Simulation summary

With r²SCAN on HSE06 geometries, we obtain for the tin–tin complex (Sn_Si–Sn_Si) in alpha-quartz silica [No. 154] (charge -1, spin 1/2, about C1 symmetry, nucleus: Si with 4 O at 1.59 to 1.62 Å, 4.89 Å from the atom with the most spin) (remark: a lower, rearranged state exists) an atomic spin population (Voronoi partitioning) of 0.006 electrons.

Calculations on silicon-site vanadium adjacent to fluorine at an interstitial site in 4H-silicon carbide (4H polytype, charge -2, spin 1, on the hexagonal site of Si, about Cs symmetry, nucleus: Si with 4 C at 1.82 to 1.90 Å, 3.11 Å from the atom with the most spin, mean of 2 alike) with PBEsol on HSE06 geometries yield an atomic spin population (Voronoi partitioning) of 0.008 electrons.

With r²SCAN on HSE06 geometries, we obtain for the silicon–vacancy complex (Si_Ga–V_Ga) in gallium phosphide (charge -1, spin 1/2, about C1 symmetry, nucleus: P with 4 Ga at 2.36 to 2.38 Å, 3.84 Å from the atom with the most spin, the higher in isotropic coupling's size of 2 such) an atomic spin population (Voronoi partitioning) of 0.039 electrons.

Calculations on the nitrogen–vacancy pair (N_Ge–V_Ge) in germanium (at the measured lattice, charge -2, spin 1/2, about Cs symmetry, nucleus: Ge with 4 Ge at 2.46 to 2.53 Å, 2.53 Å from the atom with the most spin, mean of 2 alike) with DD-PBE0 on HSE06 geometries (remark: probably depends on the cell's size; sensitive to the k-mesh) yield an atomic spin population (Voronoi partitioning) of 0.064 electrons.